Computed values

Sn2HgZnCu4Se6Te2 (space group Cm, no. 8) by PBEsol -> energy of mixing from Cu2HgSnSe3Te and Cu2ZnSnSe3Te in the Cm structure 3.440 meV/atom